| Crystal | Space group | Case | Method | Remark | Result |
|---|---|---|---|---|---|
| trigonal In<sub>4</sub>Ga<sub>2</sub>Se<sub>5</sub>S | #156 | - | DD-r2SCANH | - | theoretical widest band gap in the vicinity of the Fermi level 1.518 eV; theoretical gap between the highest occupied and lowest unoccupied levels 1.518 eV |
| triclinic antimony phosphide (SbP) | #2 | neutral Sb-on-P antisite, 36-atom simulation cell, P-rich chemical potentials | r2SCAN+rVV10 | doubtful: it includes the strain energy of another functional's geometry | formation enthalpy 0.26 eV |
| tetragonal Nb<sub>3</sub>Pd<sub>2</sub> (101) | #139 | 11.0 Å thin film | DFT-PBEsol | - | density of electronic states g(E) within roughly 0.2 eV on either side of the Fermi level 0.973 states/eV per atom |
| monoclinic Mg<sub>5</sub>Se<sub>2</sub>S<sub>2</sub>Te | #8 | - | DFT (LDA) | doubtful: it includes the strain energy of another functional's geometry | energy relative to the composition-weighted average of Mg<sub>5</sub>Se<sub>4</sub>Te and Mg<sub>5</sub>S<sub>4</sub>Te in their I4/m forms 4.717 meV/atom |
| CoPbO6At | P312, trigonal | neutral O vacancy, 27-atom cell | DFT-HSE06 | doubtful | theoretical widest band gap in the vicinity of the Fermi level 1.038 eV |
| Ca2Cu8SbAs3 | Amm2 | - | PET-OMat-S (machine-learned potential) | - | V/N 16.5 Å^3/atom |
| monoclinic BiIn<sub>3</sub>Se<sub>6</sub> (010) | #11 | 4.1 Å thin film | HSE12 | - | theoretical direct gap E<sub>g</sub>,dir 2.577 eV |
| monoclinic SnZrNb<sub>2</sub>S<sub>8</sub> | #10 | neutral Sn-on-Nb antisite (site 2 of 2), supercell of 24 atoms | optB88-vdW | - | density of electronic states g(E) within roughly 0.4 eV on either side of the Fermi level 0.387 states/eV per atom |
| tetragonal IrPt (100) | #129 | 6.8 Å thin film | vdW-DF | - | density of electronic states g(E) within roughly 0.2 eV on either side of the Fermi level 1.536 states/eV per atom |
| orthorhombic HfPd<sub>2</sub>Cu (100) | #59 | 9.1 Å thin film | DFT-HSE06 | - | theoretical band gap 0.00 eV |
| monoclinic GaAlTe<sub>3</sub> | #9 | - | DFT-PBEsol | without LO-TO splitting | highest-frequency Γ mode without LO–TO splitting 344 cm-1 |
| LaFeIn5 | P4/mmm | Pb substituting for In (12-fold site), 1 in 20 | DFT-r2SCAN | not the ground state | density of electronic states g(E) within roughly 0.4 eV on either side of the Fermi level 0.542 states/eV per atom; spin polarization near the Fermi level -18.92 %; total spin moment per cell 8.589 μ_B; largest local spin magnetic moment μ<sub>spin</sub> 2.553 μ_B |
| hexagonal KLiS (11-20) | #194 | 10.4 Å thin film | r2SCAN+D3(BJ)-ATM | - | theoretical direct gap E<sub>g</sub>,dir 2.930 eV |
| tetragonal BeCu<sub>2</sub>I<sub>4</sub> (101) | #121 | 5.3 Å thin film | DFT-HSE06 | - | EA 2.13 eV |
| tetragonal MgTiAu<sub>4</sub> | #123 | - | MS1 | - | density of electronic states g(E) within roughly 0.2 eV on either side of the Fermi level 0.492 states/eV per atom |
| trigonal RhCo<sub>3</sub>Ni<sub>2</sub> (11-20) | #156 | 6.3 Å thin film | vdW-DF-C09 | doubtful: it includes the strain energy of another functional's geometry | surface energy 3.19 J m-2 |